A slab cut parallel to the (100) plane of CaMgPt2Al (about 10 Å thick, with Zn for the outermost Al) was studied in GGA-PBEsol (remark: doubtful), where its DOS within ~0.2 eV of EF equals 0.419 states/eV per atom.

Within r²SCAN, the (010) surface of BaRh2Si2 (P21/c) (10.0 Å film) is found to have a DOS within ~0.2 eV of EF of 0.455 states/eV per atom.

The (11-20) face of BaYPt2P2 (P-3m1, no. 164) (4.1 Å film) was studied in r²SCAN+D3(BJ)-ATM+SOC (remark: doubtful), where its DOS within ~0.2 eV of EF equals 0.419 states/eV per atom.

The (110) face of Hf5Zn (P4/mmm, no. 123) (6.7 Å film) was studied in HSE03, where its DOS within ~0.2 eV of EF equals 1.208 states/eV per atom.